DFT results

When a (101)-oriented surface of In2O(PO4) (No. 2) is calculated with DFT-r2SCAN, the surface energy is 0.8 J m⁻².
We ran DFT-r2SCAN on the (102) surface of Pr3CuSi2 (Pnma) and found that its surface energy is 1.0 J m⁻².
When TiNb2C3 (No. 12) is calculated with DFT-r2SCAN, the total magnetic moment per atom is 0.0 μ_B/atom.
When Ba2ScO4 (No. 139) is calculated with DFT-r2SCAN, the elastic shear modulus is 45 GPa and the modulus of elasticity is 117 GPa.